DFT results

Crystal & Space group & Case & Functional & Remark & Surface energy per unit area [J/m²] \\
\hline
Sc₂CS & P6₃/mmc, hexagonal & (112̄0) face, 6.8 Å film & r2SCAN+rVV10 & - & 1.92 \\
CaPtH₄ & Immm, orthorhombic & (100) face, 9.6 Å film & DFT (r2SCAN) & - & 0.64 \\
B1 NpTe & - & (110) face, 4.3 Å film & hybrid DFT (HSE06) & doubtful: it includes the strain energy of another functional's geometry & 0.16 \\
TaWMo₃ & Cm, monoclinic & (010) face, 8.9 Å film & PET-OMAD-S (machine-learned potential) & - & 3.09 \\
Zn₅S₄Se & I4̄m2, tetragonal & (100) face, 5.7 Å film & DFT-PBEsol & - & 0.53 \\
Cs₂PdBi₂ & Cmcm, orthorhombic & (010) face, 22.7 Å film & PET-OMat-S (machine-learned potential) & - & 0.09 \\
Ta₄W₂Mo₃ & P3̄m1, trigonal & (101̄0) face, 3.9 Å film & EAM (force field) & - & 2.63 \\
Cs₂ZnSi & Cmcm, orthorhombic & (010) face, 11.6 Å film & DFT (r2SCAN) & - & 0.39 \\
FeNi₂ & P6̄2m, hexagonal & (101̄0) face, 11.7 Å film & DFT-PBEsol & - & 2.45 \\
AgCuF6 & R-3 & (10-10) surface, 6.1 Å film & r2SCAN+rVV10 & doubtful: it includes the strain energy of another functional's geometry & 0.83 \\
Mg₃Y₃CuZn₂ & P6̄2m, hexagonal & (101̄0) face, 12.8 Å film & PET-OMat-S (machine-learned potential) & - & 1.08 \\
RaAg2SiSe4 & I222 & (010) surface, 10.9 Å film & DFT (r2SCAN) & - & 0.28 \\
SrPtZn & Pnma, orthorhombic & (010) face, 8.9 Å film & DFT-PBEsol & - & 0.97 \\
Co₅Pt₆Ni & Immm, orthorhombic & (001) face, 5.6 Å film & EAM (force field) & - & 2.54 \\
LaRhCuZn & R3m, rhombohedral & (112̄0) face, 8.5 Å film & DFT-PBEsol & - & 1.29 \\
ZnAl & P4/nmm, tetragonal & (100) face, 12.7 Å film & DFT (r2SCAN) & - & 0.95 \\
Pt₄Ni₅ & C2/m, monoclinic & (110) face, 10.0 Å film & DFT (r2SCAN) & - & 2.27 \\
SrRhGa3 & I4mm & (100) surface, 10.8 Å film & r2SCAN+SOC & doubtful: it includes the strain energy of another functional's geometry & 0.98 \\
La₂PtCuGe₄ & Amm2, orthorhombic & (010) face, 8.7 Å film & DFT-PBEsol & - & 1.25 \\
TlCO₂H & Pnna, orthorhombic & (001) face, 5.8 Å film & DFT-PBEsol & - & 0.21 \\
Hf₂Au₃Cu & P4mm, tetragonal & (110) face, 4.9 Å film & PET-MAD-S 1.6 (machine-learned potential) & - & 1.34 \\
Y₂C & Fd3̄m, cubic & (001) face, 10.2 Å film & hybrid DFT (HSE06) & doubtful: it includes the strain energy of another functional's geometry & 0.90 \\
Zr3Mn2Zn & P4/mmm & (101) surface, 9.1 Å film & PET-OMat-S (machine-learned potential) & - & 1.72 \\
Eu5Pd2 & C2/c & (001) surface, 11.4 Å film & PET-OMat-S (machine-learned potential) & - & 0.62 \\